Computed values

Compound  Functional  Shortest film–substrate distance [Å]  Dipole-induced potential shift at the interface [eV]
hexagonal La(0001)/CaMg₂Bi₂(0001)  r²SCAN+rVV10  3.20  0.189
Im-3m Nb(110) on R-3 MgPdF6(01-12)  r²SCAN+rVV10  2.06  -2.95
NbSe₂(0001)/Rb₂ZnCl₄(001)  r²SCAN+rVV10  3.37  0.239
W₅Si₃(101)/Sr₃P₂O₈(0001)  r²SCAN+rVV10  2.03  3.16
Im-3m W(110) on Cmcm InBr(010), fit 2  r²SCAN+rVV10  2.86  1.44
HoRh(110)/InGaZnO₄(112̄0)  r²SCAN+rVV10  2.12  -0.355
LaSe(100)/BaO₂(001)  r²SCAN+rVV10  2.19  0.462
Nb₃Si₂(100)/AgInS₂(110)  r²SCAN+rVV10  2.39  -1.85
hexagonal YSi₂(101̄0)/Sb₂Se₃(100)  r²SCAN+rVV10  2.91  0.228
I41md NbP(101) on F-43m CdSe(110)  r²SCAN+rVV10  2.58  0.0650
Lu(101̄0)/Y₃GaO₆(110)  r²SCAN+rVV10  2.11  1.70
Mg(101̄0)/YVO₄(110)  r²SCAN+rVV10  2.02  -0.987
Tm(101̄0)/trigonal Pr₂O₃(011̄1)  r²SCAN+rVV10  2.10  1.62
hexagonal C(0001)/K₃OI(100)  r²SCAN+rVV10  3.13  2.07
Ru₄Si₃(001)/PbS(100)  r²SCAN+rVV10  2.17  0.588
P63/mmc Nd(0001) on P-3m1 La2O2Se(01-11)  r²SCAN+rVV10  2.37  1.06